Simulation summary

Task: estimate the WC result for ordered ZnTe0.25S0.75 (P-43m, No. 215).
Answer: volume per atom 21.8 Å³ per atom

Q: What does PET-MAD-S 1.6 (machine-learned potential) give for ordered In0.5Al0.5N (P3m1, No. 156)?
A: The volume per atom is 12.9 Å³ per atom.

Q: What does PBEsol give for La2Se3 (lanthanum(III) selenide) (P-3m1, No. 164)?
A: The volume per atom is 28.9 Å³ per atom.

Q: What does PBEsol give for GaBP2 (R3m, No. 160)?
A: The volume per atom is 15.6 Å³ per atom.